First-principles data

With PBEsol, we obtain for Fe4CoNi3B4 [Amm2] a theoretical energy band gap of 0.00 eV.
With r²SCAN, we obtain for CaScHf2N4 [Imma] a theoretical energy band gap of 0.00 eV.
Calculations on the (101) surface of Sc5RuAu4 [P4/mmm] (12.9 Å film) with r²SCAN+SOC yield a theoretical energy band gap of 0.00 eV.
With HSE06, we obtain for a Pd5AgZn4(101) slab [P4/mmm] (t_film = 11.4 Å) a theoretical energy band gap of 0.00 eV.
Calculations on the (001) surface of MgIr2O6 [P42/mnm] (4.6 Å film) with r²SCAN yield a theoretical energy band gap of 0.00 eV.
With HSE06, we obtain for VTe4 [P4/mcc] a theoretical energy band gap of 0.00 eV.
With HSE06, we obtain for ErMn2Ge2 [I4/mmm] a theoretical energy band gap of 0.00 eV.
Calculations on a Ta2Nb2Mn(110) slab [I4/mmm] (t_film = 8.9 Å) with HSE06 yield a theoretical energy band gap of 0.00 eV.
With HSE06, we obtain for a Rh2NiAl3(101) slab [P4/mmm] (t_film = 11.2 Å) a theoretical energy band gap of 0.00 eV.
With LDA, we obtain for the (100) surface of LaNiSiN [P4/nmm] (7.6 Å film) a theoretical energy band gap of 0.00 eV.
Calculations on the (100) surface of BaIr2Sn2 [I4/mmm] (4.4 Å film) with optB88-vdW yield a theoretical energy band gap of 0.00 eV.
Calculations on Ni3Ge [I4/mmm] with HSE06 yield a theoretical energy band gap of 0.00 eV.
With OFR2, we obtain for ordered Ba0.5Sr0.5PtGa [P-3m1] a theoretical energy band gap of 0.00 eV.
With r²SCAN+rVV10, we obtain for scandium tantalate [Pmn2_1] a theoretical energy band gap of 4.68 eV.
Calculations on a Bi2SSe2(001) slab [Pnma] (t_film = 17.3 Å) with HISS yield a theoretical energy band gap of 1.77 eV.
Calculations on the (100) surface of NbPd7 [I4/mmm] (7.8 Å film) with r²SCAN+SOC yield a theoretical energy band gap of 0.00 eV.